- elementary step SiCl2OC(CH3)(CHC(CH3)(O))* → SiCl2* + acac* on Sc/Si-terminated ScSi(010), axis setting c < a < b, acac: acetylacetonate: RPBE//rev-vdW-DF2 (remark: the barrier may be too low, as DFT didn't follow the whole path) intrinsic activation energy of the surface step, from the adsorbed reactant 0.71 eV
- NbC (niobium carbide) [Fm-3m], interstitial Mg diffusion: PBEsol on r2SCAN geometries (remark: not checked against measurements; the ideal crystal is unstable in this method) 3D migration barrier 1.56 eV, formation energy of the highest transition state for Mg migration, referenced to bulk Mg 10.36 eV
- clean (110) surface of GaP, reaction GeH4(g) → GeH3* + H* (dissociative adsorption; GeH3 goes to the Ga atom and H to the P atom) at two bonded surface atoms (bare Ga and bare P), A_cell = 1.25 nm²: r2SCAN+rVV10 outward dipole moment of the cell at the transition state relative to the unreacted surface 0.05 e Å, change in the supercell's outward dipole moment upon forming the adsorbed products from the surface before the step 0.00 e Å
- amorphous InGaZnO_x (In/Ga/Zn molar ratio 5/1/6), In atom (bonded to 5 O; 3.61 Å from the defect) at an O vacancy (charge 0; the missing O was bonded to 2 In and 1 Ga; nearest metals In at 1.6 Å, Ga at 1.7 Å, In at 2.4 Å, Zn at 3.3 Å and In at 3.6 Å): r²SCAN (remark: such values missed their lab check, which had only other elements; a learned potential made the glass; it may ionize in a larger cell) C_Q(¹¹⁵In) 296 MHz, asymmetry parameter η of the electric field gradient tensor 0.47
- gaseous TiCl3(hfac)⁺, doublet, cation of: trichloro(hexafluoroacetylacetonato)titanium: ωB97X-D3(BJ) Ti Hirshfeld charge 0.55 e, min. signed Hirshfeld charge on one Cl atom 0.02 e, most positive Cl net atomic charge by Hirshfeld partitioning 0.10 e, Hirshfeld group charge of the hexafluoroacetylacetonato ligand 0.23 e, spin population (Hirshfeld) of the titanium atom 0.00, lowest Hirshfeld spin population among the chlorine atoms 0.00
- amorphous InZnO_x (In/Zn = 1/2), O atom (of a hydroxyl; neighbours Zn at 2.02 Å (which has 4 O), In at 2.15 Å (6 O), In at 2.26 Å (6 O); H at 1.003 Å; 1.0 Å from the defect) at interstitial H (charge +1; as a hydroxyl; nearest metals Zn at 2.2 Å, Zn at 2.5 Å, In at 2.6 Å, In at 2.6 Å and In at 2.8 Å): r²SCAN (remark: not checked against measurements; a learned potential made the glass; without the cell's charged background, about 0.2 eV higher per unit of positive charge; with the core hole its sign may differ) initial-state O 1s core-level binding energy shift relative to the O average in the defect-free film 0.49 eV, O 1s binding energy shift in the initial-state approximation, relative to the same atom without the defect 1.55 eV
- thermal ALD of Ni2Al3 on Al-terminated Ni2Al3(10-11) using Ni(PF3)4, Al(CH3)2Cl and H2 in sequence, doses: 10 Pa for 2 s then 100 Pa for 10 s then 100 Pa for 10 s, with 5 s purges: a mean-field microkinetic model on rev-vdW-DF2 (worse than guessing on published processes) (remark: this model missed its lab check; saturation is unsure, as dense layers rebuild the surface; no growth of Ni2Al3, with solid C favoured; that may be false, as this functional puts deposition too far uphill; the co-reactant alone keeps depositing its own metal) net Al atom uptake per ALD cycle at 400 °C 0.00 atoms/nm², net Ni atom uptake per ALD cycle at 400 °C 0.00 atoms/nm²
- wurtzite AlN co-doped with Ca (16.7% of cation sites) and Zr (16.7% of cation sites), ε = -3% (biaxial), (0001) film, Al32Ca8Zr8N48 SQS supercell, collective wurtzite-to-wurtzite inversion via the layered-hexagonal geometry: HSE06 on r2SCAN+rVV10 geometries (remark: not checked against measurements; the saddle didn't fully converge) energy barrier for polarization reversal 438.5 meV per formula unit
- antipolar orthorhombic (Pbca) HfO2 with Gd on 6.25% of the cation sites and compensating vacancies on 1.56% of the O sites, clamped to the polar phase's (111) plane at -3% biaxial strain, in its own lowest orientation, one quasi-random Hf30Gd2O63 cell: HSE06 on r2SCAN+rVV10 geometries (remark: not checked against measurements; 4f levels left out) highest occupied level relative to that of the polar Pca2_1 film, aligned at the anions -0.17 eV, CBM relative to the polar Pca21 film's CBM, anion-aligned 0.59 eV
- chd adsorbed on Ru(0001) precovered with 1.3 PhEt per nm², 1.59 nm² cell, PhEt: ethylbenzene, chd: 1,3-cyclohexadiene: RPBE//rev-vdW-DF2 (remark: the same calculation in rev-vdW-DF2 missed its lab check on clean surfaces; the clean surface's cell may differ in width) change in adsorption energy relative to the clean surface (positive = weaker binding) 0.82 eV
- amorphous InGaZnO_x (In/Ga/Zn molar ratio 2/3/1), O atom (neighbours Ga at 1.86 Å (which has 4 O), In at 2.13 Å (5 O), In at 2.14 Å (6 O); 3.25 Å from the defect) at an O vacancy (charge +2; the missing O was bonded to 2 In and 1 Ga; nearest metals In at 2.1 Å, In at 2.4 Å, Ga at 2.8 Å, Ga at 3.1 Å and Zn at 3.3 Å), 1 eV line broadening, absolute energy scale set by the measured peak of ZnO: LAK with a full core hole on r2SCAN geometries (remark: such values missed their lab check; a learned potential made the glass; includes a lasting rearrangement of the glass) O K-edge absorption threshold (taken at a cross-section of 0.25 Mb) 531.69 eV, O K-edge XAS intensity-weighted average energy (IWAE, 528–548 eV) 538.53 eV, O K-edge NEXAFS peak position (1st of 3) 533.2 eV, photon energy of O K-edge absorption peak 2 of 3 537.1 eV, O K-edge XAS peak energy E_peak (3rd of 3) 544.3 eV
- β-Ga2O3, Be–Hf complex (Be_Ga–Hf_Ga), charge +1, spin 1/2, on the Ga site with 4 O at a mean 1.84 Å and the Ga site with 6 O at a mean 2.00 Å, about C1 symmetry, nucleus: Ga with 6 O at 1.92 to 2.11 Å, 2.11 Å from the atom with the most spin: HSE (remark: the isotropic part lacks core polarization) principal value of A(⁶⁹Ga) closest to zero -44.8 MHz, ⁶⁹Ga principal hyperfine coupling constant (second largest in magnitude) -45.2 MHz, largest-magnitude principal value of the ⁶⁹Ga hyperfine tensor -47.4 MHz
- the reaction Al(N(CH3)2)2(EtCp)* → Al(N(CH3)2)(EtCp)* + N(CH3)2* on Al/Ir-terminated IrAl(110): rev-vdW-DF2 (remark: this method missed its lab check; an adsorbate's ring lies on the surface, and has nearly left its metal) intrinsic activation energy of the surface step, from the adsorbed reactant 1.09 eV
- Ni at the Σ3 (111)[1-10] symmetric tilt grain boundary (coherent twin) in fcc Rh, 1.33 solute atoms per nm²: r²SCAN (remark: this method missed its lab check) impurity segregation energy at its preferred segregation site, relative to its preferred site in bulk rhodium (negative if bound) -0.05 eV
- (2×1) Si(001) with H termination everywhere else, band of the antisymmetric deformation of GeH3 bonded to Ge (2 modes per cell) at the reacting site after the step Ge2H6(g) → Ge2H5* + H* (at the two atoms of one dimer (bare Si and bare Ge)), 2.4 nm² per periodic cell: rev-vdW-DF2 (remark: not checked against measurements; the product may have lower forms) surface-normal component of the infrared intensity per cell 14 km/mol
- amorphous InZnO_x (In/Zn = 1/5), O atom (neighbours Zn at 1.93 Å (which has 4 O), Zn at 1.99 Å (4 O), Zn at 2.04 Å (4 O), Zn at 2.07 Å (5 O)), quenched structure 2, no defects, broadening of 1 eV, energy axis shifted so the ZnO peak matches experiment: r2SCAN with half a core hole (remark: not checked against measurements; a learned potential made the glass) oxygen K-edge photoabsorption cross section at peak 1 of 5 0.93 Mb, O K-edge XAS intensity at the top of peak 2 of 5 (as a cross section) 1.05 Mb, O K-edge XANES peak cross-section (peak 3 of 5) 1.08 Mb, O K-edge XAS peak cross-section (peak 4 of 5) 0.86 Mb, O K-edge XAS peak cross-section (peak 5 of 5) 0.48 Mb
- hydroxylated (-111) face of monoclinic-phase ZrO2 bearing 4.5 bridging OH groups per square nanometer, F atom (bonded to Si) of intact adsorbed SiF4, θ = 0.75 nm⁻²: r2SCAN ΔSCF on r2SCAN+rVV10 geometries (remark: not checked against measurements; a bond of the surface opens) F 1s core-electron binding energy shift (ΔCEBE) relative to F bound to Si in an isolated SiF4 molecule -4.47 eV, initial-state contribution to the F 1s core-level shift relative to F bonded to Si in gas-phase SiF4 -3.01 eV, screening contribution to the F 1s binding energy shift with respect to F bound to Si in gaseous SiF4 -1.46 eV
- gaseous Si(OMe)3(dmae), name: (2-dimethylaminoethoxy)trimethoxysilane: binary-encounter-Bethe (BEB) theory on G0W0 levels//ωB97X-D3(BJ) (remark: not checked against measurements) electron-impact ionisation rate coefficient for Maxwellian electrons at kT = 2 eV 6.8e-16 m³/s, electron-impact ionisation rate coefficient for Maxwellian electrons at kT = 3 eV 5.6e-15 m³/s, electron-impact ionisation rate coefficient for Maxwellian electrons at kT = 5 eV 3.8e-14 m³/s, electron-impact ionisation rate coefficient for Maxwellian electrons at kT = 10 eV 2.1e-13 m³/s
- intermetallic PtAl2 [Fm-3m], free-standing (110) slab, 1.25 nm thick,, at 300 K, for charge transport in the [1-10] direction in a slab of 6 atomic planes: RPBE on rescaled r2SCAN geometries (remark: not checked against measurements) ballistic electrical conductance per unit transverse length 10.1 G₀/nm, ballistic conductance normalised to cross-sectional area 0.617 ×10¹⁵ S/m², (G_bal/A)/(G_bal/A)_bulk 0.713, relative conductivity σ/σ_bulk (constant-τ approximation, same τ for both) 0.525
- shorted FeCAP made of (001)-oriented Pca21 Hf0.5Zr0.5O2 and (111)-oriented, tantalum-terminated TaN electrodes, 8 cation planes thick, ordered alloy, rock-salt TaN strained to fit the film, abrupt single-domain model, polarization counted from cubic fluorite, with 1/2 O removed and 1/2 F added for each outermost cation at its top interface, polarized toward the top interface: TASK on r2SCAN+rVV10 geometries (remark: not checked against measurements; an electrode reconstructed; an electrode reconstructed in the reference capacitor) Δ(E_CBM − E_F) at the top interface relative to the stoichiometric termination -0.28 eV
- the reaction CH3CH2I* → CH3CHI* + H* on Mo(110) precovered with 10.7 O per nm², 1.12 nm² cell: harmonic transition-state theory on rev-vdW-DF2 (remark: this method missed its lab check on clean surfaces' barriers; the layer has a lower arrangement that the search missed; the layer rearranges into a higher form than its reference, and a lower one may exist; further bonds break past the saddle) log10(k_f/s⁻¹) at 200 °C 1.3, log10(k_f/s⁻¹) at 300 °C 3.2, log10(k_f/s⁻¹) at 400 °C 4.6
- gaseous InCl2I, name: dichloroiodoindium: G0W0@ωB97X-D3(BJ)//ωB97X-D3(BJ) (remark: not checked against measurements) binding energy of occupied level 8, counted from the highest, with levels of like energy grouped 21.6 eV, binding energy of occupied level 9, counted from the highest, with levels of like energy grouped 24.3 eV, binding energy of occupied level 10, counted from the highest, with levels of like energy grouped 24.8 eV, binding energy of occupied level 11, counted from the highest, with levels of like energy grouped 26.4 eV, binding energy of occupied level 12, counted from the highest, with levels of like energy grouped 26.6 eV
- Al–As bond cleavage in AlCl2(H2O)-AsH2 (a cluster model of AlAs) by HF in aqueous solution, microsolvated by 3 additional H2O, c(etchant) = 1 mol/L, direct path without an adduct: ωB97M-V/C-PCM//B3LYP-D4 (remark: this method missed its lab check; includes the metal's uptake of water; the metal may hold too few waters) free energy of the pre-reaction complex with respect to the isolated reactants at 25 °C -2.8 kJ/mol, Gibbs free energy change from the isolated reactants to the first transition state, which involves hydrogen transfer, at 25 °C 10.9 kJ/mol, relative Gibbs free energy of the intermediate at 25 °C (bond not yet cleaved, nothing new on the metal centre apart from water, separated reactants = 0) -67.1 kJ/mol, Gibbs energy of the second transition state relative to the separated reactants (Al-F forms, Al-As breaks and 2 H transfers, 25 °C) 8.8 kJ/mol, relative Gibbs energy of the post-reaction complex (25 °C, separated reactants as zero) -115.5 kJ/mol
- neutral aqueous hydrolysis of In(OH)2(H2O)–AsH2 (a cluster mimicking InAs) at the In–As bond, microsolvated by 3 additional waters, hydrolysis in pure water: ωB97M-V/SMD//B3LYP-D4 (remark: this method missed its lab check; the metal has fewer neighbors than in many solids, so may react far more easily than its film; the metal may hold too few waters; ωB97M-V's barriers on metals are below measured ones) gas-phase electronic term ΔE‡_gas of the Gibbs energy of activation at 25 °C 149.5 kJ/mol, solvation contribution to the Gibbs free energy of activation (implicit solvent, 25 °C) -32.0 kJ/mol, zero-point energy contribution to the Gibbs free energy of activation at 25 °C -15.0 kJ/mol, thermal enthalpy contribution to ΔG‡ at 25 °C -2.7 kJ/mol, entropic barrier −TΔS‡ at 25 °C 5.4 kJ/mol